DFT results

compound & space group & case & functional & remark & result \\
\hline
BaCaAu2Ag2 & P-3m1 & at 4 GPa & PBEsol & - & average volume per atom 23.1 Å3/atom \\
BaNi3Ag2 & P6/mmm & - & HSE06 & doubtful: a missing or small moment may come from starting with too little spin, or none & formation energy from the elements 0.18 eV atom⁻¹ \\
tetragonal ordered PbSn$_{0.5}$Si$_{0.5}$As$_2$ & I-4 & lattice parameters set to Cd$_2$SnSiAs$_4$ values & PET-OMAD-S (machine-learned potential) & - & min. optical phonon freq. at Γ (imag. as negative) -65.54 cm-1 \\
orthorhombic SnCu$_2$Te$_3$ & Imm2 & (010) in-plane biaxial strain of +2% & r²SCAN+SOC & - & average volume per atom 29.5 Å3/atom \\
rhombohedral Al$_3$Ga$_2$P$_2$N$_3$ & R3m & - & r²SCAN+SOC & doubtful: it includes the strain energy of another functional's geometry & formation energy from the elements -0.64 eV atom⁻¹ \\
Sr2H4SeS3 & Cm & -1% uniaxial strain along [001] & HSE06+D3(BJ) & - & min. optical phonon freq. at Γ (imag. as negative) 11.32 cm-1 \\
tetradymite (Bi$_2$Te$_2$S) & - & - & r²SCAN+D3(BJ) & - & min. optical phonon freq. at Γ (imag. as negative) 36.01 cm-1 \\
monoclinic BiCaS$_2$Br & C2/m & (010) in-plane biaxial strain of +2% & r2SCAN & - & calculated minimum direct band gap 2.506 eV \\